First-principles data

GaNiMg2Ba (space group P4/mmm) was studied in r2SCAN (remark: metallic, and in good metals electrons carry most of the heat), where its K/G equals 1.42, its longitudinal sound velocity vL equals 4.55 km/s, its shear wave velocity equals 2.74 km/s, its Debye sound velocity vD equals 3.03 km/s, its Debye characteristic temperature equals 315 K and its glass limit of κ_lat equals 0.68 W/mK.